Calculated properties

Task: estimate the r2SCAN meta-GGA result for CdCrPa2O8 [I-4].
Answer: width of the fully spin-polarized energy window below the VBM 1.31 eV and energy separation between the spin-up and spin-down conduction band minima 0.41 eV

Q: What does r2SCAN+U give for V2NpCsO8 [C2/m]?
A: The width of the fully spin-polarized energy window below the VBM is 1.19 eV and the energy separation between the spin-up and spin-down conduction band minima is 0.71 eV.

Q: What does r2SCAN+rVV10 give for AmRb2Cl5 [Pnma]?
A: The width of the fully spin-polarized energy window below the VBM is 1.29 eV and the energy separation between the spin-up and spin-down conduction band minima is 2.58 eV.

Q: What does r2SCAN+rVV10 give for C6H6N4NiS2 [P212121]?
A: The width of the fully spin-polarized energy window below the VBM is 0.10 eV and the energy separation between the spin-up and spin-down conduction band minima is 2.06 eV.

Task: estimate the r2SCAN+rVV10 result for C18H28CuN6O10 [P-1].
Answer: width of the fully spin-polarized energy window below the VBM 0.50 eV and energy separation between the spin-up and spin-down conduction band minima 0.00 eV

Q: What does r2SCAN+U give for Mn2OF3 [Pnma]?
A: The width of the fully spin-polarized energy window below the VBM is 1.76 eV and the energy separation between the spin-up and spin-down conduction band minima is 1.89 eV.

Q: What does r2SCAN+rVV10 give for C12H8N2O9P2VZn2 [P-1]?
A: The width of the fully spin-polarized energy window below the VBM is 1.44 eV and the energy separation between the spin-up and spin-down conduction band minima is 0.00 eV.

Task: estimate the r2SCAN meta-GGA result for Pu3YNa4S8 [R-3m].
Answer: width of the fully spin-polarized energy window below the VBM 1.79 eV and energy separation between the spin-up and spin-down conduction band minima 0.83 eV

Task: estimate the r2SCAN meta-GGA result for RuEu2H6 [Fm-3m].
Answer: width of the fully spin-polarized energy window below the VBM 2.38 eV and energy separation between the spin-up and spin-down conduction band minima 0.11 eV

Q: What does r2SCAN+rVV10 give for InAg5Cl12 [P-1]?
A: The width of the fully spin-polarized energy window below the VBM is 0.04 eV and the energy separation between the spin-up and spin-down conduction band minima is 3.11 eV.

Task: estimate the r2SCAN meta-GGA result for NbSrLi2F8 [I-4].
Answer: width of the fully spin-polarized energy window below the VBM 4.62 eV and energy separation between the spin-up and spin-down conduction band minima 0.59 eV

Q: What does r2SCAN meta-GGA give for K2Am2Ti3O10 [Fmm2]?
A: The width of the fully spin-polarized energy window below the VBM is 1.47 eV and the energy separation between the spin-up and spin-down conduction band minima is 1.12 eV.

Q: What does r2SCAN+rVV10 give for K3Sr2US6 [C2/m]?
A: The width of the fully spin-polarized energy window below the VBM is 0.62 eV and the energy separation between the spin-up and spin-down conduction band minima is 0.43 eV.

Task: estimate the r2SCAN+U+rVV10 result for CrRb4Br6 [P4/mnc].
Answer: width of the fully spin-polarized energy window below the VBM 1.71 eV and energy separation between the spin-up and spin-down conduction band minima 2.01 eV

Q: What does r2SCAN+U give for Na2CrSiO7C [P21/m]?
A: The width of the fully spin-polarized energy window below the VBM is 0.61 eV and the energy separation between the spin-up and spin-down conduction band minima is 1.75 eV.

Task: estimate the r2SCAN+U result for ULi2Br6 [C2/m].
Answer: width of the fully spin-polarized energy window below the VBM 0.54 eV and energy separation between the spin-up and spin-down conduction band minima 1.01 eV

Task: estimate the r2SCAN+U result for Mn3Fe2CrP6O24 [P1].
Answer: width of the fully spin-polarized energy window below the VBM 0.09 eV and energy separation between the spin-up and spin-down conduction band minima 1.51 eV

Task: estimate the r2SCAN meta-GGA result for AmB4O7 [Pmn21].
Answer: width of the fully spin-polarized energy window below the VBM 5.02 eV and energy separation between the spin-up and spin-down conduction band minima 0.91 eV

Q: What does r2SCAN+U give for UMgRbCl6 [P-31c]?
A: The width of the fully spin-polarized energy window below the VBM is 3.27 eV and the energy separation between the spin-up and spin-down conduction band minima is 0.33 eV.

Q: What does r2SCAN+U give for V3Nb2Fe3Li4O16 [P1]?
A: The width of the fully spin-polarized energy window below the VBM is 0.02 eV and the energy separation between the spin-up and spin-down conduction band minima is 0.21 eV.

Q: What does r2SCAN+U give for LiCr2P3O12 [Cc]?
A: The width of the fully spin-polarized energy window below the VBM is 0.40 eV and the energy separation between the spin-up and spin-down conduction band minima is 2.20 eV.

Task: estimate the r2SCAN+U result for Pu3PbRb2O12 [P-1].
Answer: width of the fully spin-polarized energy window below the VBM 0.30 eV and energy separation between the spin-up and spin-down conduction band minima 0.04 eV

Q: What does r2SCAN+U give for Ce4MgTi3O12 [P-1]?
A: The width of the fully spin-polarized energy window below the VBM is 3.10 eV and the energy separation between the spin-up and spin-down conduction band minima is 0.16 eV.

Q: What does r2SCAN+U give for PuNaCs2F6 [Fm-3m]?
A: The width of the fully spin-polarized energy window below the VBM is 4.32 eV and the energy separation between the spin-up and spin-down conduction band minima is 0.98 eV.

Q: What does r2SCAN+U+rVV10 give for rubidium tetrachlorocuprate (Rb2CuCl4) [Cmce]?
A: The width of the fully spin-polarized energy window below the VBM is 0.59 eV and the energy separation between the spin-up and spin-down conduction band minima is 3.45 eV.

Task: estimate the r2SCAN+U result for NiCo(TeO3)2 [C2].
Answer: width of the fully spin-polarized energy window below the VBM 0.43 eV and energy separation between the spin-up and spin-down conduction band minima 0.24 eV

Q: What does r2SCAN+U give for Mn2Sr2RaSi4O14 [C2]?
A: The width of the fully spin-polarized energy window below the VBM is 0.67 eV and the energy separation between the spin-up and spin-down conduction band minima is 1.84 eV.

Q: What does r2SCAN+U+rVV10 give for CuSb2Xe4F20 [I-4]?
A: The width of the fully spin-polarized energy window below the VBM is 0.02 eV and the energy separation between the spin-up and spin-down conduction band minima is 0.38 eV.

Task: estimate the r2SCAN+U+rVV10 result for Fe2SrTlBr8 [P1].
Answer: width of the fully spin-polarized energy window below the VBM 0.58 eV and energy separation between the spin-up and spin-down conduction band minima 1.94 eV

Q: What does r2SCAN+U give for CoBPO6H2 [P3121]?
A: The width of the fully spin-polarized energy window below the VBM is 0.19 eV and the energy separation between the spin-up and spin-down conduction band minima is 1.35 eV.

Task: estimate the r2SCAN+U result for FeTi4P6O24 [P-1].
Answer: width of the fully spin-polarized energy window below the VBM 0.79 eV and energy separation between the spin-up and spin-down conduction band minima 0.01 eV

Q: What does r2SCAN+rVV10 give for C8H20Cl2CoN4O4 [P-1]?
A: The width of the fully spin-polarized energy window below the VBM is 0.09 eV and the energy separation between the spin-up and spin-down conduction band minima is 1.90 eV.